Simulation summary

formula & space group & case & method & remark & result \\
\hline
α-alumina & R-3c, rhombohedral & copper–magnesium defect pair (Cu_i–Mg_Al), ground-state configuration in each charge state & DFT-HSE06 & the supercell may bias an open shell's anisotropy; not checked against measurements & formation energy shift per percent of tensile biaxial (001) strain, q = +1, at E_F = E_V -95 meV/%; strain sensitivity of the defect formation energy under [100] uniaxial tensile stress, signed minimum over orientations (q = +1, Fermi level at VBM) -65 meV/%; max ∂E_form/∂ε for [100] uniaxial stress, tension positive, maximum taken over orientations, charge state q = +1, ε_F = VBM -15 meV/% \\
monoclinic hafnium oxide & P2_1/c, monoclinic & tin–tin defect pair (Sn_Hf–Sn_Hf), ground-state configuration in each charge state & HSEsol & the supercell may bias an open shell's anisotropy; not checked against measurements & formation energy shift per percent of tensile biaxial (001) strain, q = +1, at E_F = E_V 35 meV/%; strain coefficient of the formation energy for uniaxial stress along [100], tension positive, charge state q = +1, E_F = VBM 8 meV/% \\
bixbyite indium oxide & Ia-3, cubic & oxygen–molybdenum defect pair (O_i–Mo_In), ground-state configuration in each charge state & DFT-r2SCAN & the supercell may bias an open shell's anisotropy; not checked against measurements & (dE_f/dε_∥)_min over orientations, (001) biaxial strain, tension positive, q = 0 -26 meV/%; upper bound over defect orientations of the formation energy change per unit tensile biaxial strain in the (001) plane, defect charge 0 -11 meV/%; strain derivative of the defect formation energy for uniaxial stress along [110] (tensile strain positive), charge state 0, minimum over defect orientations -38 meV/%; strain derivative of the defect formation energy for uniaxial stress along [110] (tensile strain positive), charge state 0, maximum over defect orientations 31 meV/% \\
rhombohedral lanthanum aluminate & - & calcium replacing lanthanum (Ca_La), ground-state configuration in each charge state & HSEsol & rough, as the host's stress is far from linear; the supercell may bias an open shell's anisotropy; not checked against measurements & formation energy shift per percent of tensile biaxial (001) strain, q = +1, at E_F = E_V 6 meV/%; strain sensitivity of the defect formation energy under [100] uniaxial tensile stress, signed minimum over orientations (q = +1, Fermi level at VBM) -57 meV/%; max ∂E_form/∂ε for [100] uniaxial stress, tension positive, maximum taken over orientations, charge state q = +1, ε_F = VBM 30 meV/% \\
beta-gallium oxide & - & hydrogen–iron defect pair (H_i–Fe_Ga), ground-state configuration in each charge state & DFT-r2SCAN & the supercell may bias an open shell's anisotropy; not checked against measurements & formation energy shift per percent of tensile biaxial (001) strain, q = +1, at E_F = E_V -60 meV/%; strain coefficient of the formation energy for uniaxial stress along [100], tension positive, charge state q = +1, E_F = VBM -16 meV/% \\
ordered Hf0.5Zr0.5O2 & Pc, monoclinic & vacancy–scandium defect pair (V_O–Sc_Hf), ordered alloy, ground-state structure in each charge state & DD-r2SCAN & the supercell may bias an open shell's anisotropy; not checked against measurements & dE_f/dε for biaxial strain in the (001) plane, tension positive, q = 0 38 meV/%; strain coefficient of the formation energy for uniaxial stress along [100], tension positive, charge state q = 0 23 meV/% \\
monoclinic zirconia & - & niobium–magnesium defect pair (Nb_Zr–Mg_Zr), ground-state configuration in each charge state & DD-r2SCAN & the pair may not be bound; the supercell may bias an open shell's anisotropy; not checked against measurements & formation energy shift per percent of tensile biaxial (001) strain, q = -3, at E_F = E_V -106 meV/%; strain coefficient of the formation energy for uniaxial stress along [100], tension positive, charge state q = -3, E_F = VBM -146 meV/% \\
hafnium silicate (HfSiO4) & I4_1/amd, tetragonal & iron replacing hafnium (Fe_Hf), ground-state configuration in each charge state & DFT-r2SCAN & the spin is unsure; the supercell may bias an open shell's anisotropy; not checked against measurements & dE_f/dε for biaxial strain in the (001) plane, tension positive, q = 0 90 meV/%; strain derivative of the defect formation energy for uniaxial stress along [100] (tensile strain positive), charge state 0, minimum over defect orientations 43 meV/%; strain derivative of the defect formation energy for uniaxial stress along [100] (tensile strain positive), charge state 0, maximum over defect orientations 43 meV/% \\